Simulation summary

compound, system, method, Hf–Cl distance (bond broken in the reaction) [Å], Mayer bond order for the hafnium–chlorine bond that undergoes cleavage in the reaction, H–O distance (bond broken in the reaction) [Å], Mayer bond order for the hydrogen–oxygen bond that undergoes cleavage in the reaction, Hf-O internuclear distance for the bond formed in going from reactants to products [Å], Mayer bond order of the Hf–O bond formed in the reaction
the reactant complex of the gas-phase protolysis Hf(OH)Cl3 + H2O → Hf(OH)2Cl2 + HCl, singlet, ωB97X-D3(BJ), 2.38, 0.98, 0.97, 0.95, 2.36, 0.32